formula	system	functional	remark	result
wurtzite ZnO with Mg on 16.7% of the cation sites	(0001) film at -2% biaxial strain, one quasi-random Zn40Mg8O48 cell, lowest unconstrained path found for polarization reversal in 48 formula units	DFT (r2SCAN)	not checked against measurements	ferroelectric switching barrier 65.2 meV per formula unit
polar orthorhombic (Pca21) Hf0.5Zr0.5O2 with La on 6.25% of the cation sites, Ge on 3.12% of the cation sites and compensating vacancies on 1.56% of the O sites	stress-free, one quasi-random Zr15Hf14La2GeO63 cell, uniform polarization reversal with oxygen crossing the cation planes, through Pbcm	DFT-LDA	not checked against measurements	ferroelectric switching barrier 137.3 meV per formula unit; energy offset of the reversed-polarization state from the starting state, without dopant migration 29.9 meV per formula unit; Ps = ΔP/2 along the c axis 69.4 μC cm⁻²
Pca2₁ HfO2 with 6.25% Ti on the cation sites	ε = +3% (biaxial), (111) film, Hf30Ti2O64 SQS supercell, uniform P reversal, oxygen moving across the cation planes via a Pbcm structure	r2SCAN+rVV10	not checked against measurements	ferroelectric switching barrier 189.5 meV per formula unit; energy offset of the reversed-polarization state from the starting state, without dopant migration 6.9 meV per formula unit; Ps = ΔP/2 along the c axis 79.9 μC cm⁻²; Ps along the film normal 45.2 μC cm⁻²
polar orthorhombic (Pca21) ZrO2	(111) film at +2% biaxial strain, uniform polarization reversal through the tetragonal structure	r2SCAN+rVV10	not checked against measurements	ferroelectric switching barrier 29.3 meV per formula unit; Ps = ΔP/2 along the c axis 47.6 μC cm⁻²; Ps along the film normal 27.2 μC cm⁻²
Pca2₁ Hf0.5Zr0.5O2 with 6.25% Ge on the cation sites	fully relaxed, one Hf15Zr15Ge2O64 SQS, uniform shift-across (SA) switching path through Pbcm, O passing through the cation planes	DFT-LDA	not checked against measurements	ferroelectric switching barrier 149.8 meV per formula unit; energy offset of the reversed-polarization state from the starting state, without dopant migration 1.0 meV per formula unit; Ps = ΔP/2 along the c axis 75.1 μC cm⁻²
wurtzite AlN with 25% Cr on the cation sublattice	σ = 0, Al36Cr12N48 SQS (one configuration), lowest path found for P reversal of 48 f.u., no constraint on the path	r2SCAN+rVV10	not checked against measurements; a structure has almost no gap, so the k-mesh may be too coarse; an electronic state is unsure	ferroelectric switching barrier 83.8 meV per formula unit
Sc,Nb-codoped polar orthorhombic ZrO2 (Pca2₁) with 12.5% Sc and 12.5% Nb on the cation sites	mechanically free, single SQS configuration Zr24Sc4Nb4O64, uniform polarization flip, spacer layers turn polar and polar layers turn into spacers	DFT (PBEsol)	not checked against measurements; another path to the same state is lower	ferroelectric switching barrier 81.8 meV per formula unit
polar orthorhombic (Pca21) Hf0.5Zr0.5O2	ε = -1% (biaxial), (111) film, Hf16Zr16O64 SQS supercell, uniform P reversal, oxygen moving across the cation planes via a Pbcm structure	HSE06 on r2SCAN+rVV10 geometries	not checked against measurements	ferroelectric switching barrier 174.3 meV per formula unit